According to DFT (PBE), HfSnO4 in I4_1/amd, #141 (remark: without LO-TO splitting) has a top zone-centre optical mode of 814 cm^-1.
At the MACE-MPA-0+D3(BJ) (machine-learned potential) level, MgLu2O4 in I4/mmm, #139 (at 3 GPa) (remark: without LO-TO splitting) shows a top zone-centre optical mode of 951 cm^-1.
According to SevenNet-0 (machine-learned potential), ThCo2 in Fd-3m, #227 (remark: without LO-TO splitting) has a top zone-centre optical mode of 191 cm^-1.
At the PET-OMat-S (machine-learned potential) level, KRuMnAs2 in I-4m2, #119 (remark: without LO-TO splitting) shows a top zone-centre optical mode of 268 cm^-1.
According to DFT (PBE), MgY2Te4 in P-6m2 (+2% biaxial strain in the (0001) plane) (remark: without LO-TO splitting) has a top zone-centre optical mode of 249 cm^-1.
According to PET-OMat-S (machine-learned potential), hcp Cd in P63/mmc (at 2 GPa) (remark: without LO-TO splitting) has a top zone-centre optical mode of 130 cm^-1.
According to GFN1-xTB (tight binding), NbTiS4 in P-6m2, #187 (remark: without LO-TO splitting) has a top zone-centre optical mode of 343 cm^-1.
According to SevenNet-l3i5 (machine-learned potential), MgZnF4 in Cmmm (remark: without LO-TO splitting) has a top zone-centre optical mode of 489 cm^-1.